Calculated properties

Ga7AlAs8 in F-43m, No. 216, point defect Nb_Ga, an ordered alloy, on the 4a site with 4 As neighbours at a mean 2.46 Å; G₀W₀@r2SCAN + r2SCAN relaxation energies (remark: spin-orbit coupling matters here, and is left out; less sure for a partly filled d or f shell; a charge may not be stable; not converged with the cell's size; not checked against measurements); (2+/+) CTL above the VBM 0.17 eV
α-quartz SiO2, V_Si–Zr_Si, net spin 1 μB at charge -1 and 0 μB at charge -2; HSE06 hybrid DFT (remark: the same atoms are lower as another defect; it has rearranged away from the named sites); (-/2-) CTL above the VBM 4.36 eV; (-/2-) CTL below the CBM 3.46 eV
zinc-blende GaAs in F-43m, As on Ga's site next to C on As's site, in its lowest form at each charge; r2SCAN meta-GGA; (+/0) CTL above the VBM 0.42 eV; d(ET − EV)/dp, +1/0 level 20 meV/GPa; rate of change with pressure of EC − ET for the (+1/0) level 91 meV/GPa
orthorhombic Sb2Se3 in Pnma, Si on Se's site, on the 4c site with 3 Sb neighbours at a mean 2.87 Å; DD-RSH-CAM; (4+/2+) CTL above the VBM 0.55 eV; (4+/2+) CTL below the CBM 0.82 eV; (2+/0) CTL above the VBM 0.71 eV; (2+/0) CTL below the CBM 0.66 eV; (0/2-) CTL above the VBM 1.00 eV; (0/2-) CTL below the CBM 0.37 eV
β-Si3N4 in P63/m, No. 176, Ti_Si–Mg_Si, net spin 1 μB at charge +1 and 0 μB at charge 0; HISS (remark: this method missed its lab check); (+/0) CTL above the VBM 0.61 eV; (+/0) CTL below the CBM 6.01 eV
isolated Ir atom dissolved in a-SiOₓ of composition x = 1.75, mean over cells' lowest sites; r2SCAN meta-GGA (remark: not checked against measurements; the glass is a bond-switching model; a charge between them is left out, as it didn't stay on the guest; inside a band); (3+/+) CTL above the VBM -0.14 eV
BiSbTe3 in P2/m, No. 10, point defect Cd_Bi, an ordered alloy; DD-RSH-CAM + a hydrogenic model with r2SCAN's band mass (remark: an unsure finite-size correction; spin-orbit coupling matters here, and is left out; this method missed its lab check); (0/-) CTL above the VBM 0.00 eV; (0/-) CTL below the CBM 0.47 eV
excess Ni atom dissolved in OSG (SiCOH) with 1 methyl : 3 Si, mean over cells' lowest sites; DD-PBE0 on r2SCAN geometries (remark: not checked against measurements; the glass is a bond-switching model); (2+/+) CTL above the VBM 4.02 eV; (+/-) CTL above the VBM 7.15 eV
beta-Ga2O3 in C2/m, S on O's site, on the O site with 3 Ga neighbours at a mean 1.91 Å, net spin 1 μB at charge +1 and 0 μB at charge 0; r2SCAN meta-GGA (remark: one charge is never the lowest (negative U); this method missed its lab check); (+/0) CTL above the VBM 0.38 eV; (+/0) CTL below the CBM 2.64 eV
GaAl3P4 in P-43m, No. 215, point defect Ag_i, an ordered alloy; HSE06 hybrid DFT (remark: a lower state may be missing; less sure for a partly filled d or f shell; this method missed its lab check); (+/-) CTL above the VBM 2.01 eV; (+/-) CTL below the CBM 0.29 eV
monoclinic HfO2, O_i–H_i, net spin 0 μB at charge +1 and 1 μB at charge 0, in a metastable form at charge 0; DD-r2SCAN (remark: one charge is never the lowest (negative U)); (+/0) CTL above the VBM 2.89 eV; (+/0) CTL below the CBM 3.69 eV
normal spinel MgAl2O4, point defect W_i; r2SCAN with HSE06 band edges (remark: a lower state may be missing; spin-orbit coupling matters here, and is left out; less sure for a partly filled d or f shell; the host's gap may be too narrow); (2+/+) CTL above the VBM 5.37 eV; (2+/+) CTL below the CBM 1.81 eV; (+/0) CTL above the VBM 5.72 eV; (+/0) CTL below the CBM 1.46 eV; (0/-) CTL above the VBM 6.43 eV; (0/-) CTL below the CBM 0.75 eV
1T-SnS2 (monolayer, free-standing), defect: Cr adatom; rev-vdW-DF2 (remark: at one charge the adatom has sunk in, nearly as a split interstitial; such values missed their lab check); (2+/+) CTL above the VBM -0.01 eV; (2+/+) CTL below the CBM 1.49 eV; CTL (+2/+1) w.r.t. vacuum -6.96 eV
zinc-blende ZnTe, K on Zn's site; HSE06 hybrid DFT (remark: not converged with the cell's size; spin-orbit coupling matters here, and is left out; a charge may not be stable; not checked against measurements); (+/0) CTL above the VBM 0.35 eV; (+/0) CTL below the CBM 1.97 eV
B-Ta2O5 in C2/c, No. 15, point defect Pt_Ta; DD-RSH-CAM (remark: spin-orbit coupling matters here, and is left out; less sure for a partly filled d or f shell; a charge may not be stable); (3-/4-) CTL above the VBM 5.19 eV; (3-/4-) CTL below the CBM 0.45 eV
bixbyite Dy2O3, point defect Se_O; r2SCAN with HSE06 band edges + a polaron self-interaction correction (remark: a charge may not be stable; the host's gap may be too narrow; 4f levels left out); (2+/+) CTL above the VBM 1.84 eV; (2+/+) CTL below the CBM 3.61 eV; (+/0) CTL above the VBM 1.94 eV; (+/0) CTL below the CBM 3.51 eV
anatase TiO2 in I41/amd, No. 141, point defect Cr_Ti, net spin 1 μB at charge +1 and 2 μB at charge 0; r2SCAN meta-GGA (remark: this method missed its lab check); (+/0) CTL above the VBM 0.97 eV; (+/0) CTL below the CBM 1.55 eV
MgZn3Se4 in P-43m, Al on Mg's site, an ordered alloy; HSE06 + a hydrogenic model with r2SCAN's band mass (remark: the host's gap may be too narrow; this method missed its lab check); (+/0) CTL above the VBM 2.61 eV; (+/0) CTL below the CBM 0.03 eV
α-Al2O3 in R-3c, Zn on Al's site next to interstitial Cu, in its lowest form at each charge; r2SCAN meta-GGA (remark: not checked against measurements); (+/0) CTL above the VBM 2.52 eV; d(ET − EV)/dp, +1/0 level 6 meV/GPa; rate of change with pressure of EC − ET for the (+1/0) level 43 meV/GPa
zinc-blende GaP in F-43m, No. 216, point defect Bi_Ga; HSE06 hybrid DFT (remark: spin-orbit coupling matters here, and is left out); (2+/+) CTL above the VBM 0.51 eV; (2+/+) CTL below the CBM 1.75 eV; (+/0) CTL above the VBM 1.03 eV; (+/0) CTL below the CBM 1.23 eV
monoclinic ZrO2, point defect Cu_Zr, net spin 1 μB at charge -2 and 0 μB at charge -3; r2SCAN meta-GGA (remark: this method missed its lab check); (2-/3-) CTL above the VBM 3.31 eV; (2-/3-) CTL below the CBM 0.84 eV
zinc-blende BAs, Si_B–As_B, in its lowest form at each charge; r2SCAN meta-GGA (remark: not checked against measurements); (0/-) CTL above the VBM 1.26 eV; d(ET − EV)/dp, 0/-1 level -1 meV/GPa; rate of change with pressure of EC − ET for the (0/-1) level -6 meV/GPa
Zn on S's site in free-standing monolayer 2H-WS2; r2SCAN+rVV10 with spin–orbit coupling (remark: such values missed their lab check); (+/0) CTL above the VBM 0.06 eV; (+/0) CTL below the CBM 1.65 eV; CTL (+1/0) w.r.t. vacuum -5.66 eV; (0/-) CTL above the VBM 1.35 eV; (0/-) CTL below the CBM 0.36 eV; CTL (0/-1) w.r.t. vacuum -4.37 eV
added Ru atom in a-SiCN:H (H content 21 at.%), mean over cells' lowest sites; r2SCAN+rVV10 on r2SCAN geometries (remark: not checked against measurements; the glass is a bond-switching model; the guest binds to a flaw of the glass in some cells; charge or spin leaves the guest in some cells; an electronic state is unsure); (0/-) CTL above the VBM 1.64 eV